First-principles data

At the DFT-PBE level, InSc2GaN4 (I-4m2) (+4.5% shear strain between [100] and [001]) shows a mean distance to the nearest neighbour of 2.167 Å, a shortest distance from In to its first shell of neighbours of 2.265 Å and a longest distance from In to its first shell of neighbours of 2.309 Å. According to DFT-PBEsol, Fe2OSe (R-3m) (using the Fe2OS cell parameters) has a mean distance to the nearest neighbour of 2.167 Å and a mean distance from the Se site to its 6 nearest neighbours of 2.486 Å. According to DFT (LDA), Fe2P-type dipalladium silicide ((0001)-plane biaxial strain: -3%, cell clamped out of plane) has a mean distance to the nearest neighbour of 2.376 Å, a shortest distance from Si to its first shell of neighbours of 2.324 Å and a longest distance from Si to its first shell of neighbours of 2.564 Å. According to DFT-PBEsol, Co2Ni3Cu2 (Cm) (+1.6% [001] uniaxial strain, lateral dimensions fixed) has a mean distance to the nearest neighbour of 2.442 Å, a shortest distance from Cu to its first shell of neighbours of 2.456 Å and a longest distance from Cu to its first shell of neighbours of 2.586 Å. At the DFT-PBEsol level, BaCrSb2 (I4/mmm) (-2.25% [001] uniaxial strain, lateral dimensions fixed) shows a mean distance to the nearest neighbour of 2.965 Å, a shortest distance from Cr to its first shell of neighbours of 2.682 Å and a longest distance from Cr to its first shell of neighbours of 3.046 Å. At the DFT-PBE level, Ta3V (Cmmm) (using the Ta3Nb cell parameters) shows a mean distance to the nearest neighbour of 2.785 Å and a mean distance from the V site to its 8 nearest neighbours of 2.815 Å. According to DFT-PBE, In3As2Sb (I-4m2) has a mean distance to the nearest neighbour of 2.717 Å, a lattice constant a of 4.475 Å, a lattice constant c of 18.91 Å and a mean distance from the In site to its 4 nearest neighbours of 2.738 Å. According to DFT-PBE, YAuAs2 (P4/nmm) (using the YCuAs2 cell parameters) has a mean distance to the nearest neighbour of 2.793 Å and a mean distance from the Au site to its 8 nearest neighbours of 2.772 Å. At the DFT-PBEsol level, Hf3ZrSe8 (Amm2) (-1.5% biaxial strain in the (001) plane, other dimensions held) shows a mean distance to the nearest neighbour of 2.629 Å, a shortest distance from Se to its first shell of neighbours of 2.623 Å and a longest distance from Se to its first shell of neighbours of 3.336 Å. According to DFT-PBEsol, K3TaNb2O9 (Cm) ((001)-plane biaxial strain: +3%, cell clamped out of plane) has a mean distance to the nearest neighbour of 2.077 Å, a shortest distance from O to its first shell of neighbours of 1.874 Å and a longest distance from O to its first shell of neighbours of 2.268 Å. At the DFT-PBE level, SnGe (P63mc) (+2.4% biaxial strain in the (11-20) plane, other dimensions held) shows a mean distance to the nearest neighbour of 2.723 Å, a shortest distance from Ge to its first shell of neighbours of 2.723 Å and a longest distance from Ge to its first shell of neighbours of 2.754 Å. According to DFT-PBEsol, a two-dimensional (2D) nanosheet of TaSnTe4 has a mean distance to the nearest neighbour of 2.805 Å, a height between the outermost atoms of 3.478 Å, a lattice constant a of 3.715 Å, a lattice constant b of 7.328 Å and a mean distance from the Te site to its 3 nearest neighbours of 2.879 Å.